formula; symmetry; case; functional; remark; result
tetragonal LaNi2P2; I4/mmm, no. 139; -; PBE; -; energy of formation -1.01 eV/atom
trigonal Tl3Al3P3SbAs2; P31m, no. 157; neutral arsenic on the thallium site (As_Tl) (next to 1 As and 3 P), vs. pure elements, 36 atoms/cell; LDA; doubtful: it includes the strain energy of another functional's geometry; defect formation energy 0.73 eV
ZrTaSi4; F222; (110) surface, 6.4 Å film; PBE; -; density of states within about 0.2 eV of the Fermi level 0.571 states/eV per atom
rhombohedral ZrTiN2; R-3m, no. 166; tungsten replacing titanium (W_Ti), 1/7 substitution; PBE; -; "lattice constant a 3.143 Å; lattice constant c 15.29 Å; mean distance from the doped site to its 6 nearest neighbours 2.199 Å; change in volume per atom 0.124 %"